According to PBE, Pb1 Zn1 in P4/mmm (remark: doubtful: the cell and its end members may not have kept one structure) has an enthalpy of mixing ΔH_mix with respect to pure Fm-3m lead and Fm-3m zinc of 151.0 meV per atom.
At the PBE level, Pb3 Zn1 in Pm-3m (remark: doubtful: the cell and its end members may not have kept one structure) shows an enthalpy of mixing ΔH_mix with respect to pure Fm-3m lead and Fm-3m zinc of 120.5 meV per atom.
At the MACE-MPA-0 (machine-learned potential) level, Pb1 Zn3 in Pm-3m (remark: doubtful: the cell and its end members may not have kept one structure) shows an enthalpy of mixing ΔH_mix with respect to pure Fm-3m lead and Fm-3m zinc of 187.9 meV per atom.